Simulation summary

unsupported (100) nanosheet comprising 6 cationic layers of orthorhombic Pbcn-HfO2, indexed on a 4.9 × 5.7 × 5.2 Å cell, with 2 H2O taken up on each face per 30 Å² cell
functional: r2SCAN+rVV10
remark: not checked against measurements
(d_1,2 − d_bulk)/d_bulk for cation planes numbered from the surface (mean over both sides of the slab): 0.4 %
(d_2,3 − d_bulk)/d_bulk for cation planes numbered from the surface (mean over both sides of the slab): 0.0 %
(d_3,4 − d_bulk)/d_bulk for cation planes numbered from the surface (mean over both sides of the slab): 0.1 %